Calculated properties

an O vacancy near the interface of Al2O3 on Ge(001), 0.4 Å into the amorphous Al2O3 from interface 1, the upper (001) face of Ge against Al2O3, total charge 0, reaction: among the atoms of the O vacancy + H2, a step that breaks Ge-H, Ge-H and Al-O and forms Ge-H, Ge-H, Ge-O, O-Al, Al-O and Al-H
functional: HISS
remark: one path at one site in one model; not checked against measurements
initial-state energy relative to the isolated neutral site and gas-phase H2: 0.36 eV
ΔE_FS vs. neutral site + H2(g): 1.11 eV

amorphous HfO2 surface with an OH density of 6.7 nm⁻², reaction Hhfac → hfac* + H* (by O-H scission; Hhfac = hexafluoroacetylacetone (enol)), 1.19 nm² supercell, gas pressure 10 Pa
functional: transition-state theory on optB88-vdW//r²SCAN+rVV10
remark: r2SCAN+rVV10 missed its lab check on sticking probabilities; no saddle was found; one patch of a glass that a learned potential made; the product can fall back, so it assumes a further step that takes 1 s
log10 of the net rate per site in s⁻¹ at 150 °C, ignoring competing reactions: 4.2
log10 of the net rate per site in s⁻¹ at 250 °C, ignoring competing reactions: 1.7
log10 of the net rate per site in s⁻¹ at 350 °C, ignoring competing reactions: -0.9
log10 of the net rate per site in s⁻¹ at 450 °C, ignoring competing reactions: -2.7

Ti3AlC2 (P63/mmc), averaged over orientations, single crystal with fully diffuse surfaces
functional: PBEsol + a Boltzmann size-effect model
remark: not checked against measurements; its bulk resistivity comes from a calculation that missed its lab check
line resistivity at 295 K (5 nm CD, aspect ratio 1): 95.5 μΩ cm
line resistivity at 295 K (10 nm CD, aspect ratio 1): 61.6 μΩ cm
line resistivity at 295 K (20 nm CD, aspect ratio 1): 44.4 μΩ cm
line resistivity at 295 K (50 nm CD, aspect ratio 1): 34.3 μΩ cm

adsorbed Ni(CO)2 on Ni(111)
functional: r²SCAN+rVV10//rev-vdW-DF2
remark: the same calculation in rev-vdW-DF2 missed its lab check
E_form using solid Ni and CH4, H2O and H2 gases as references: 3.13 eV